Calculated properties

iridium (Fm-3m), under (111)[11-2] shear, all other stress components relaxed by DFT (r2SCAN) → normal strain ε_n across the shear plane at γ = 1.4% 0.0 %, normal strain ε_n across the shear plane at γ = 3.5% 0.1 %, normal strain ε_n across the shear plane at γ = 7% 0.4 %, normal strain ε_n across the shear plane at γ = 10.5% 0.9 %
a-In–Ga–Zn–O with cation ratio In:Ga:Zn = 1:3:6, O atom (bonded to 1 In and 3 Zn; to 4 Zn without the defect; 3.83 Å from the defect) at an O vacancy holding two H (charge +2; as one H on metal and a hydroxyl; the missing O was bonded to 1 Ga and 3 Zn; nearest metals Ga at 1.8 Å, Zn at 2.1 Å, Zn at 2.3 Å, Zn at 2.8 Å and Zn at 3.3 Å) by LAK on r²SCAN geometries (remark: such values missed their lab check; a learned potential made the glass; the structure isn't a minimum in HSE06; the sign means little, as η is near 1) → ¹⁷O quadrupole coupling C_Q (eQV_zz/h) -2.13 MHz